Computed values

formula  system  theory  remark  result
tungsten at the (001) twist boundary (Σ5) of fcc rhodium  segregant areal density 1.38 nm^-2  PBEsol  the same calculation in r2SCAN missed its lab check  impurity segregation energy at its preferred segregation site, relative to its preferred site in bulk rhodium (negative if bound) -0.18 eV
B diffusion along the coincidence interface of Rh(111) with N-terminated wurtzite AlN(000-1)  commensurate 4:3 interface supercell, rotated 30°, AlN strained -0.1%/-0.1%  r2SCAN  this method missed its lab check; an idealized interface  segregation energy from the Rh lattice interior, most stable bulk site as reference (negative = stable segregation) -0.40 eV
C diffusion along the coincidence interface of Rh(111) with N-terminated WC-type TaN(0001)  matched at 16:13 surface cells, rotated by 13.9°, TaN strained by 1.5% and 1.5%  r2SCAN  this method missed its lab check; an idealized interface  segregation energy from the Rh lattice interior, most stable bulk site as reference (negative = stable segregation) -0.28 eV
F diffusion along the coincidence interface of Rh(111) with N-terminated TiN(111)  matched at 16:13 surface cells, rotated by 13.9°, TiN strained by -0.4% and -0.4%  RPBE  the same calculation in r2SCAN missed its lab check; an idealized interface; metastable, as the host can rebuild around the defect; some host atoms leave their sites in the lowest form  segregation energy from the Rh lattice interior, most stable bulk site as reference (negative = stable segregation) -1.84 eV